Calculated properties

When a 2-atom Fe cluster on TiN(111) terminated by a complete NH layer at the positions of the next N layer (most stable isomer lying flat on the surface) is calculated with r²SCAN+rVV10 (remark: its magnetic state differs between methods; an idealized termination), the closest Fe···Fe contact within the cluster is 2.46 Å, the shortest bond length to surface N is 1.92 Å, the cluster net charge from Bader analysis is 1.40 e, the net spin magnetization of the cluster by Hirshfeld partitioning is 5.8 μB and the cluster adhesion energy referenced to the unrelaxed gas-phase cluster in its supported shape (positive means bound) is 4.06 eV.